α-cristobalite SiO2(101) with 4.9 single silanols per nm², band of the Si-O stretch of O bonded to Si and Zn (mixed with the Zn-O stretch of O bonded to Si and Zn; one mode per cell) at the reacting site before the step Zn-O-H* + HfCl4 → Zn-O-HfCl3* + HCl (earlier: ZnMe2 binds at O-H and loses Me as CH4, then H2O replaces the grafted group's Me with OH, releasing CH4), 1.6 nm² cell / DFT-PBEsol (remark: such values missed their lab check in r2SCAN+rVV10) / ω$_{harm}$: 1055 cm^-1